Calculated properties

| Formula | Space group | System | Method | Result |
|---|---|---|---|---|
| alpha-aluminium oxide | R-3c | Cl_{O}–Ga_{Al} center, +2 charge state, S = 1/2, symmetry close to C1 | HSE06 | net unpaired spin on all aluminum atoms combined -0.02 electrons; net unpaired spin on all chlorine atoms combined 0.01 electrons; net unpaired spin on all gallium atoms combined 0.00 electrons; net unpaired spin on all oxygen atoms combined 1.02 electrons |
| wurtzite AlN | P63mc | Mo on Al's site, charge +1, spin 1, about C3v symmetry | r2SCAN on HSE06 geometries | net unpaired spin on all aluminum atoms combined 0.13 electrons; net unpaired spin on all molybdenum atoms combined 1.53 electrons; net unpaired spin on all nitrogen atoms combined 0.34 electrons |